Simulation summary

| Formula | Space group | Theory | net magnetization [Bohr magnetons per atom] |
|---|---|---|---|
| vimsite (CaH4B2O6) | - | r2SCAN+rVV10 | 0.0 |
| Cr5F12 | P-1 | r²SCAN | 0.0 |